| crystal | space group | case | functional | remark | result |
|---|---|---|---|---|---|
| ordered Si1.5Ge0.5C | #25 | neutral carbon monovacancy (site 2 of 3), 24-atom supercell, referenced to the pure elements | DFT-PBE | - | ΔEf 2.21 eV |
| brucite-type H2NiO2 | - | neutral hydrogen monovacancy, 45 atoms per supercell | r2SCAN+rVV10 | - | total spin magnetic moment of the cell 17 Bohr magnetons; highest spin moment of any atom 1.678 Bohr magnetons |
| Y2AgAuTi4O12 | Pm | - | DFT-PBE | doubtful | orientationally averaged effective hole mass (harmonic average) 5.562 mₑ |
| MoFeAl | #107 | (100) slab, thickness t = 7.1 Å | EAM (force field) | - | surface formation energy 1.76 J/m^2 |
| GaAl3PAs3 | Amm2 | - | PET-MAD-S 1.6 (machine-learned potential) | - | volume 22.3 A^3/atom |
| YLuTa2O8 | #5 | niobium-on-tantalum substitution (site 1 of 2), 1 out of 4 | SCAN | doubtful: it includes the strain energy of another functional's geometry | substitutional energy 0.33 eV |
| Ga3PAs2 | P3m1 | neutral As interstitial, 36-atom cell, from the pure elements | DFT-PBE | - | ΔEf 3.04 eV |
| CuGaBr4 | #10 | 2D form, 2 layers thick | PBE+D3(BJ) | - | energy of cleavage 0.26 J/m^2 |